near-interface O vacancy in HfSiO4/Si(001), interface 2 between the lower (001) face of Si and amorphous HfSiO4, 2.9 Å into the HfSiO4, 3 Hf nearest neighbours | TASK (remark: one site in one model; includes a wider rearrangement of the stack; the carrier is trapped on other atoms nearby; not converged with the cell's size; a lower structure may be missing; the same calculation in HSE06 missed its lab check) | effective correlation energy U (charge +1) -1.28 eV
oxygen interstitial near the heterointerface of an amorphous Al2O3 film on amorphous In3GaZn2O8, 0.3 Å from interface 1 on the a-Al2O3 side, q = 0: 3 Al neighbours, q = -2: 3 Al + 1 In neighbours | HSE06 (remark: one site in one model; the defect moves or rebonds away from this site; its depth differs with its charge; this method missed its lab check) | effective correlation energy U (charge -1) -0.80 eV
oxygen interstitial near the heterointerface of an amorphous ZrO2 film on amorphous Al2O3, in amorphous Al2O3, 4.9 Å away from interface 1, relaxed coordination 2 × Al + 1 × O in charge state +2 and 4 × Al in charge state -2 | HISS (remark: one site in one model; not converged with the cell's size; the same calculation in HSE06 missed its lab check) | effective correlation energy U (charge +1) 1.02 eV
N vacancy near the interface of SiO2 on Si3N4 (model 2), a-Si3N4 side, 4.9 Å from interface 2, site with 3 Si nearest neighbors | r²SCAN (remark: one site in one model; the carrier is trapped on other atoms nearby; its rebonding leaves an atom further out short of a bond; the same calculation in HSE06 missed its lab check) | effective correlation energy U (charge +2) -0.57 eV
O_i near the SiO2/Si-strained Si0.75Ge0.25(001) interface, 1.9 Å past interface 1 into the amorphous SiO2, for q = +1 bound to 1 Ge + 2 Si, for q = -2 bound to 2 Si | HISS (remark: one site in one model; its depth differs with its charge; the same calculation in HSE06 missed its lab check) | effective correlation energy U (charge 0) 4.11 eV
V_P near the interface of pseudomorphic In0.5Ga0.5P on GaAs(001), at a depth of 3.5 Å in the In0.5Ga0.5P from interface 1, with 2 Ga + 2 In as nearest neighbors | r²SCAN (remark: one site in one model; the same calculation in HSE06 missed its lab check) | effective correlation energy U (charge 0) 0.07 eV
O_As near the Al2O3/As-terminated In0.5Ga0.5As(001) interface, 9.4 Å into the In0.5Ga0.5As from interface 2, the lower As-terminated (001) face of In0.5Ga0.5As against Al2O3, at a site bonded to 2 Ga + 2 In | TASK (remark: one site in one model; the same calculation in HSE06 missed its lab check) | effective correlation energy U (charge 0) -0.39 eV
interstitial C near the interface of nitrided SiO2 on 4H-SiC(11-20), 2.3 Å into the 4H-SiC from interface 2, bonded to 1 C + 1 N + 1 Si at charge +2, bonded to 4 Si at charge -1 | HISS (remark: one site in one model; the defect moves or rebonds away from this site; its depth differs with its charge; the same calculation in HSE06 missed its lab check) | effective correlation energy U (charge +1) 1.47 eV | effective correlation energy U (charge 0) 2.11 eV
substitutional zinc (Zn_Si) near the interface in an amorphous SiO2-on-InGaZnO4 stack, both layers amorphous, a-SiO2 side, 0.5 Å from interface 2, site with 4 O nearest neighbors | HISS (remark: one site in one model; includes a wider rearrangement of the stack; involves a charge at which the stack's own anions bond to each other; not converged with the cell's size; the same calculation in HSE06 missed its lab check) | effective correlation energy U (charge -1) 0.57 eV
near-interface arsenic vacancy in the HfO2/Ga-terminated GaAs(001) stack, 1.8 Å deep in GaAs, measured from interface 1 (upper cation-terminated (001) face of GaAs against HfO2), 4 Ga neighbours | TASK (remark: one site in one model; includes a wider rearrangement of the stack; not converged with the cell's size; the same calculation in HSE06 missed its lab check) | effective correlation energy U (charge -1) 0.91 eV
oxygen interstitial near the heterointerface of an amorphous HfO2 film on amorphous In2O3, in amorphous HfO2, 3.0 Å away from interface 2, relaxed coordination 3 × Hf + 1 × O in charge state 0 and 3 × Hf in charge state -2 | HSE06 (remark: one site in one model; this method missed its lab check) | effective correlation energy U (charge -1) -0.84 eV
interstitial O near the interface of amorphous HfO2 on amorphous SiO2, 2.1 Å into the amorphous HfO2 from interface 2, bonded to 1 Hf + 1 Si at charge 0, bonded to 2 Hf + 1 Si at charge -2 | TASK (remark: one site in one model; the defect moves or rebonds away from this site; its depth differs with its charge; the same calculation in HSE06 missed its lab check) | effective correlation energy U (charge -1) -0.59 eV
substitutional nitrogen (N_O) near the interface in an amorphous Al2O3-on-InGa3Zn2O8 stack, both layers amorphous, distance to interface 1 = 2.5 Å, in a-InGa3Zn2O8, nearest neighbors 2 × Ga, 2 × Zn | HSE06 (remark: one site in one model; includes a wider rearrangement of the stack; this method missed its lab check) | effective correlation energy U (charge 0) -0.36 eV
O vacancy near the amorphous-Al2O3/bixbyite-In2O3(001) interface, distance to interface 2 = 0.0 Å, in a-Al2O3, nearest neighbors 2 × Al, 2 × In | r²SCAN (remark: one site in one model; the defect moves or rebonds away from this site; a nearby site is lower; a lower state of another sort isn't counted; includes a wider rearrangement of the stack; not converged with the cell's size; a lower structure may be missing; the same calculation in HSE06 missed its lab check) | effective correlation energy U (charge +1) -0.68 eV
an O vacancy near the interface of amorphous HfO2 on monolayer WS2, 6.1 Å into the amorphous HfO2 from interface 2, at a site bonded to 3 Hf | HSE06+D3(BJ) (remark: one site in one model; a nearby site is lower; a lower state of another sort isn't counted; not converged with the cell's size; a lower structure may be missing; this method missed its lab check) | effective correlation energy U (charge +1) -0.58 eV
a Ga vacancy near the interface of pseudomorphic Al0.25Ga0.75N on GaN(0001), 4.2 Å into the GaN from interface 2, the N face, (000-1), of GaN against Al0.25Ga0.75N, at a site bonded to 4 N | r²SCAN (remark: one site in one model; the same calculation in HSE06 missed its lab check) | effective correlation energy U (charge -1) 0.39 eV | effective correlation energy U (charge -2) 0.42 eV